Q: What does PBEsol+DMFT give for Y2CoS2Te2O14 (space group P-1)?
A: The largest screened d-shell local moment in the paramagnetic phase is 2.862 μB and the highest instantaneous on-site magnetic moment of the d electrons is 2.888 μB.

Task: estimate the DFT (PBEsol) result for CaSrNI(11-20) (space group No. 166) (5.8 Å film).
Answer: VBM depth below vacuum 3.0 eV

Task: estimate the PET-OMat-S (machine-learned potential) result for Au2U(10-10) (space group No. 191) (16.6 Å film) (remark: not the ground state).
Answer: γ_surf 1.3 J/m2

Task: estimate the DFT (r2SCAN) result for ZnLaCa(110) (space group No. 107) (10.2 Å film).
Answer: mean nearest-neighbour (NN) spacing 3.090 Å, z_max − z_min of the slab's atomic positions 7.789 Å and shortest interatomic distance 3.042 Å